Zn4Hg2Cd2SeS7 (space group Pm, #6) by PBEsol -> mean separation ⟨d⟩ between sulfur and its 4 closest neighbors 2.440 Å, mean separation ⟨d⟩ between selenium and its 4 closest neighbors 2.499 Å
Cd6Te4SSe (space group Cm, #8) by r2SCAN -> mean separation ⟨d⟩ between sulfur and its 4 closest neighbors 2.598 Å, mean separation ⟨d⟩ between tellurium and its 4 closest neighbors 2.827 Å
Sn2Hg2Ag4Se3S5 (space group P1, #1) by r2SCAN -> mean separation ⟨d⟩ between sulfur and its 4 closest neighbors 2.528 Å
MnCuRbTeS (space group C222_1, #20) by HSE06 (remark: not the ground state) -> mean separation ⟨d⟩ between sulfur and its 4 closest neighbors 2.440 Å
Zn3TeS2 (space group Cmc21) by HSE06 -> mean separation ⟨d⟩ between sulfur and its 4 closest neighbors 2.366 Å
CdHg4Se3STe (space group C2221) by r2SCAN -> mean separation ⟨d⟩ between sulfur and its 4 closest neighbors 2.589 Å
CdAg2GeTeS3 (space group P1, #1) by HSE06 -> mean separation ⟨d⟩ between sulfur and its 4 closest neighbors 2.503 Å
Zn3Mg2S5 (space group C2, #5) by HSE06 -> mean separation ⟨d⟩ between sulfur and its 4 closest neighbors 2.391 Å
Ga2ZnCu2Se3S2 (space group Cm, #8) by r2SCAN -> mean separation ⟨d⟩ between sulfur and its 4 closest neighbors 2.287 Å, mean separation ⟨d⟩ between selenium and its 4 closest neighbors 2.442 Å
Pb2Cd6Se4TeS3 (space group Fmm2) by HSE06 -> mean separation ⟨d⟩ between sulfur and its 4 closest neighbors 2.667 Å
BaCoS2O8 (space group C2/m) by r2SCAN -> mean separation ⟨d⟩ between sulfur and its 4 closest neighbors 1.477 Å
Zn4SeS3 (space group Cm, #8) by PBEsol -> mean separation ⟨d⟩ between sulfur and its 4 closest neighbors 2.332 Å
SnFeAg2SeS3 (space group Pmn2_1, #31) by PBEsol (remark: not the ground state) -> mean separation ⟨d⟩ between sulfur and its 4 closest neighbors 2.429 Å
Sc4SbS4 (space group C2/m) by r2SCAN -> mean separation ⟨d⟩ between sulfur and its 4 closest neighbors 2.611 Å
AlMg2NaSeS3 (space group Cm, #8) by PBEsol -> mean separation ⟨d⟩ between sulfur and its 4 closest neighbors 2.475 Å, mean separation ⟨d⟩ between selenium and its 4 closest neighbors 2.588 Å
VCu3Se2S2 (space group Cmm2, #35) by r2SCAN -> mean separation ⟨d⟩ between sulfur and its 4 closest neighbors 2.258 Å